First-principles data

amorphous HfO₂ with 6.7 OH/nm², Mo(C6H6)2 adsorbed, 1.19 nm² cell / transition-state theory on rev-vdW-DF2//r2SCAN+rVV10 (remark: not checked against measurements; a structure isn't fully relaxed; one patch of a glass that a learned potential made) / Arrhenius activation energy E_a,des for desorption of the intact molecule, T = 250 °C 0.83 eV / log10 of the rate constant for non-dissociative desorption in s⁻¹ at 150 °C 6.5 / log10 of the rate constant for non-dissociative desorption in s⁻¹ at 250 °C 8.4 / log10 of the rate constant for non-dissociative desorption in s⁻¹ at 350 °C 9.7 / log10 of the rate constant for non-dissociative desorption in s⁻¹ at 450 °C 10.6